Simulation summary

formula & space group & system & functional & remark & result \\
\hline
cubic boron monoarsenide & F-43m, no. 216 & hydrogen-on-arsenic substitution, charge q = 0, with off-site relaxation of H, n_def = 1×10²⁰ cm⁻³ & PBEsol (partly with r2SCAN force constants) + T-matrix and Boltzmann transport & the same calculation in r2SCAN missed its lab check; from a small supercell, whose images affect the defect strongly & lattice thermal conductivity κ_L at 300 K for a boundary mean free path of 20 nm 15.4 W/mK; lattice thermal conductivity κ_L at 300 K for a boundary mean free path of 100 nm 32.3 W/mK; lattice thermal conductivity κ_L at 300 K for a boundary mean free path of 1000 nm 52.0 W/mK \\
the reaction CNH2* → CNH* + H* on Ru(10-11) & - & - & optB88-vdW//rev-vdW-DF2 & not checked against measurements & reaction energy for separately adsorbed reactants and products -0.16 eV \\
a-SiO2 with 4.1 OH/nm² & - & reaction O-H* + BCl3 → O-BCl2* + HCl (first ligand exchange), lateral cell area of 1.45 nm² & transition-state theory on rev-vdW-DF2//r2SCAN+rVV10 & r2SCAN+rVV10 missed its lab check on barriers; one patch of a glass that a learned potential made & log10 of the reaction rate per free site in s⁻¹ from the gas at 1 Torr and 300 °C 4.5; log10 of the reaction rate per free site in s⁻¹ from the gas at 1 Torr and 400 °C 4.0; log₁₀ of the first-order rate constant for reaction from the adsorbed state, in s⁻¹, at 100 °C 9.2; log₁₀ of the first-order rate constant for reaction from the adsorbed state, in s⁻¹, at 200 °C 10.0; log₁₀ of the first-order rate constant for reaction from the adsorbed state, in s⁻¹, at 300 °C 10.5; log₁₀ of the first-order rate constant for reaction from the adsorbed state, in s⁻¹, at 400 °C 10.9 \\
α-Al2O3 & R-3c & Bi on Al's site, neutral, 1e20 defects/cm³ & HSE06 (partly with r2SCAN force constants) + T-matrix and Boltzmann transport & the same calculation in r2SCAN missed its lab check & avg. phonon-defect relaxation rate 1/τ_def (f = 2 THz) 11 ns⁻¹; avg. phonon-defect relaxation rate 1/τ_def (f = 3 THz) 510 ns⁻¹; avg. phonon-defect relaxation rate 1/τ_def (f = 4 THz) 210 ns⁻¹; avg. phonon-defect relaxation rate 1/τ_def (f = 6 THz) 130 ns⁻¹; avg. phonon-defect relaxation rate 1/τ_def (f = 8 THz) 160 ns⁻¹; avg. phonon-defect relaxation rate 1/τ_def (f = 12 THz) 220 ns⁻¹ \\
CH2CCHCCH on Mo(110) & - & - & rev-vdW-DF2 & - & ZPE change on adsorption -0.02 eV; net QTAIM charge on the adsorbate -1.96 e; work function shift on adsorption at 1 adsorbate per 1.12 nm² -0.49 eV; highest unscaled harmonic adsorbate frequency ω_max 3011 1/cm \\
hydroxylated (-111) surface of monoclinic HfO2 with 2.3 terminal and 2.3 bridging OH groups per nm² & - & surface Hf atom (bonded to 6 O, and to N of the adsorbate; 1.7 Å below the adsorbate-free surface's top heavy atom) beside the adsorbed product of the step O-Hf(NEtMe)3* + H2O → O-Hf(NEtMe)2(OH)* + HNEtMe (earlier: Hf(NEtMe)4 binds at O-H and loses NEtMe as HNEtMe), θ = 0.76 nm⁻² & PBEsol ΔSCF on r2SCAN+rVV10 geometries & its lab check passed, but had no case like this; its calibration, in a metal, may not carry over; the product may have lower forms; less sure for a transition metal in a compound & Hf 4f7/2 core-electron binding energy (CEBE) from the adsorbate-free substrate's vacuum level on a scale anchored to one measured line 21.02 eV \\
a-InGaZnO4 & - & O atom (bonded to 2 In and 2 Zn; 2.63 Å from the defect) at an O vacancy holding two H (charge 0; as two H on metals; the missing O was bonded to 1 In and 2 Ga; nearest metals Ga at 2.0 Å, Ga at 2.0 Å, In at 2.4 Å, Zn at 2.9 Å and Zn at 3.0 Å) & LAK on r2SCAN geometries & such values missed their lab check; a learned potential made the glass & ¹⁷O quadrupole coupling constant (C_Q) 1.56 MHz \\
diamond cubic Si & Fd-3m & interstitial Zr, charge +2, spin 1, about C3v symmetry, nucleus: Si with 4 Si at 2.35 to 2.53 Å and 1 Zr at 2.79 Å, 2.79 Å from the atom with the most spin, mean of 3 alike & HSE06 hybrid DFT & the isotropic part lacks core polarization & ²⁹Si isotropic hf coupling (A_xx + A_yy + A_zz)/3 3.54 MHz; ²⁹Si anisotropic HFCC A_aniso (A∥ = A_iso + 2A_aniso) -2.28 MHz \\
amorphous In-Ga-Zn oxide (In:Ga:Zn = 2:1:2) & - & Ga atom (bonded to 5 O at 1.87 to 2.04 Å), defect-free, quenched sample 2 & r2SCAN with semicore states & such values missed their lab check; a learned potential made the glass & C_Q(⁷¹Ga) 14.9 MHz \\
β-phase Si3N4(0001) with surface group densities of 6.0 nm⁻² (NH2) and 6.0 nm⁻² (NH) & - & reaction N-H* + SiMe3Cl → N-SiMe2Cl* + CH4 (first ligand exchange), lateral cell area of 1.50 nm² & ωB97M-V//r2SCAN+rVV10 with a CCSD(T) cluster correction & not checked against measurements & adsorption energy before reaction (negative if bound) -0.47 eV; reaction energy from separated reactants to separated products -1.12 eV; ΔE_rxn from the separated reactants to the adsorbed products, prior to desorption -1.29 eV; product desorption energy 0.17 eV \\
gaseous Ti(OMe)⁺ & - & triplet, cation of: methoxotitanium & B2GP-PLYP-D3(BJ)//ωB97X-D3(BJ) & the singlet is spin-contaminated, so the true gap is probably about twice this & ΔE_elec(singlet − triplet) 0.45 eV \\
the aqueous oxidation of the Si-Sn bond of SiH3-SnH3 (a cluster model of SiGeSn) by HO2⁻ & - & 3 further explicit waters, etchant at 1 mol/L, multistep oxidation & ωB97M-V/SMD//B3LYP-D4 & this method missed its lab check & ΔE_el(separated reactants → reactant complex) -20.8 kJ mol⁻¹; ΔE‡_el (separated reactants → TS1, Si-O bond formation) -24.2 kJ mol⁻¹; E_el(adduct intermediate) − E_el(separated reactants) -35.7 kJ mol⁻¹; electronic energy of the second transition state relative to the separated reactants (Sn-O forms, Si-Sn breaks, O-O breaks and H transfer) -6.9 kJ/mol; electronic energy of the product complex relative to the isolated reactants -463.2 kJ mol⁻¹ \\